Calculated properties

cubic MgBe3Se4 in No. 215, +3% biaxial strain in the (001) plane
functional: GGA-PBEsol
theoretical bandgap energy: 2.3 eV